| crystal | symmetry | functional | result |
|---|---|---|---|
| beta-AgI3O8 | - | r²SCAN | avg. Bader vol. (Ag) 20.3 Å3; avg. Bader vol. (I) 16.2 Å3; avg. Bader vol. (O) 15.7 Å3 |
| La2ZnScS5 | Cmc21 | r²SCAN | avg. Bader vol. (La) 21.0 Å3; avg. Bader vol. (Zn) 12.2 Å3; avg. Bader vol. (Sc) 10.5 Å3; avg. Bader vol. (S) 25.9 Å3 |
| CrIrPt2 | P4mm | r²SCAN | avg. Bader vol. (Cr) 9.3 Å3; avg. Bader vol. (Ir) 16.1 Å3; avg. Bader vol. (Pt) 16.1 Å3 |
| C19H14F2O5 | P-1 | r²SCAN+rVV10 | avg. Bader vol. (C) 9.2 Å3; avg. Bader vol. (H) 6.4 Å3; avg. Bader vol. (O) 15.1 Å3; avg. Bader vol. (F) 14.8 Å3 |
| VCoGa2 | P4/mmm | r²SCAN | avg. Bader vol. (V) 11.9 Å3; avg. Bader vol. (Co) 11.9 Å3; avg. Bader vol. (Ga) 13.6 Å3 |
| hafnium monophosphide | R3m | r²SCAN | avg. Bader vol. (Hf) 13.6 Å3; avg. Bader vol. (P) 22.4 Å3 |
| CaRh6SiSb3 | P-6m2 | r²SCAN | avg. Bader vol. (Ca) 13.1 Å3; avg. Bader vol. (Rh) 17.4 Å3; avg. Bader vol. (Si) 10.1 Å3; avg. Bader vol. (Sb) 19.9 Å3 |
| Yb4Mg4Fe3H22 | P-43m | r²SCAN | avg. Bader vol. (Yb) 15.4 Å3; avg. Bader vol. (Mg) 5.4 Å3; avg. Bader vol. (Fe) 11.1 Å3; avg. Bader vol. (H) 7.6 Å3 |